Computed values

compound  case  theory  remark  ΔE_ads, reactive, from the gas phase (exothermic < 0) [eV]
SiH2I2 adsorbed on Si(100)-(2×1), with one Cl on each dimer atom  coverage 0.85 per nm², reacted: split into SiH2ClI (with Cl from the surface, unbound) and I (on Si), 1 I-Si bond opened  rev-vdW-DF2//r²SCAN+rVV10  not checked against measurements; other products may be lower  -0.44
HCOOH on an otherwise clean Rh(111) surface  coverage 1.01 per nm², reacted: split into CHO2 (on Rh) and H (on Rh), 1 C-H bond opened  r²SCAN+rVV10  this method missed its lab check; other products may be lower  -1.52
acetic acid adsorbed on bare β-Ga2O3(010)  coverage 0.73 per nm², reacted: split into C2H3O2 (on Ga) and H (on O), 1 O-H bond opened  RPBE-D3//r²SCAN+rVV10  the surface is metastable, as it has a lower form; other products may be lower  -2.64
MoF6 adsorbed on hydroxylated anatase TiO2(001), with 4.7 terminal OH per nm²  coverage 0.78 per nm², reacted: split into MoOF5 (with O from the surface, on Ti) and F (on Ti), 1 Mo-F bond opened  rev-vdW-DF2//r²SCAN+rVV10  not checked against measurements; the real surface's reconstruction is left out; other products may be lower  -1.70